Simulation summary

- glassy Ge₃₀As₃₀Te₂₈Se₁₂ (at.%): r2SCAN+rVV10 (remark: a learned potential made the glass) harmonic c_V at 500 K 0.274 J/(g K), harmonic c_V at 600 K 0.276 J/(g K)
- glassy (SiO₂)₀.₃₈(BaO)₀.₂₈(PbO)₀.₂₂(TeO₂)₀.₁₂: r2SCAN+rVV10 (remark: a learned potential made the glass) harmonic c_V at 100 K 0.182 J/(g K), harmonic c_V at 150 K 0.240 J/(g K), harmonic c_V at 200 K 0.283 J/(g K), harmonic c_V at 250 K 0.317 J/(g K), harmonic c_V at 300 K 0.343 J/(g K), harmonic c_V at 400 K 0.381 J/(g K)
- amorphous Zn41Sn32Ga27 oxide: r2SCAN+rVV10 (remark: a learned potential made the glass) harmonic c_V at 500 K 0.514 J/(g K), harmonic c_V at 600 K 0.531 J/(g K)
- glassy Al₀.₄₃Mg₀.₂₃Si₀.₁₈B₀.₁₆O₀.₆₃N₀.₅₆: r2SCAN+rVV10 (remark: a learned potential made the glass) harmonic c_V at 100 K 0.234 J/(g K), harmonic c_V at 150 K 0.410 J/(g K), harmonic c_V at 200 K 0.565 J/(g K), harmonic c_V at 250 K 0.694 J/(g K), harmonic c_V at 300 K 0.799 J/(g K), harmonic c_V at 400 K 0.951 J/(g K)
- glassy Sn₉Sb₁₆Se₇₅ (at.%): r2SCAN+rVV10 (remark: a learned potential made the glass) harmonic c_V at 500 K 0.275 J/(g K), harmonic c_V at 600 K 0.276 J/(g K)
- melt-quenched amorphous Fe₃₄Co₂₈Si₁₄P₂₄ (at.%): r²SCAN (remark: a learned potential made the glass) harmonic c_V at 500 K 0.507 J/(g K), harmonic c_V at 600 K 0.515 J/(g K)
- melt-quenched amorphous Fe₆₄Ta₁₀B₂₆ (at.%): r²SCAN (remark: a learned potential made the glass) harmonic c_V at 100 K 0.188 J/(g K), harmonic c_V at 150 K 0.267 J/(g K), harmonic c_V at 200 K 0.317 J/(g K), harmonic c_V at 250 K 0.350 J/(g K), harmonic c_V at 300 K 0.372 J/(g K), harmonic c_V at 400 K 0.398 J/(g K)
- amorphous Si41Ca25B19Al15 oxide: r2SCAN+rVV10 (remark: a learned potential made the glass) harmonic c_V at 100 K 0.292 J/(g K), harmonic c_V at 150 K 0.447 J/(g K), harmonic c_V at 200 K 0.572 J/(g K), harmonic c_V at 250 K 0.676 J/(g K), harmonic c_V at 300 K 0.761 J/(g K), harmonic c_V at 400 K 0.888 J/(g K)
- glassy (SnO₂)₀.₈₈₉(Ga₂O₃)₀.₁₁₁: r2SCAN+rVV10 (remark: a learned potential made the glass) harmonic c_V at 500 K 0.462 J/(g K), harmonic c_V at 600 K 0.478 J/(g K)
- melt-quenched amorphous Al2O3-Nb2O5 (44 mol% Nb2O5, balance Al2O3): r2SCAN+rVV10 (remark: a learned potential made the glass) harmonic c_V at 500 K 0.720 J/(g K), harmonic c_V at 600 K 0.752 J/(g K)
- amorphous Si73H27 at 2.288 g/cm³: r2SCAN+rVV10 (remark: a learned potential made the glass) harmonic c_V at 500 K 0.979 J/(g K), harmonic c_V at 600 K 1.02 J/(g K)
- glassy ZrO₀.₉N₀.₇₃: r2SCAN+rVV10 (remark: a learned potential made the glass) harmonic c_V at 500 K 0.507 J/(g K), harmonic c_V at 600 K 0.523 J/(g K)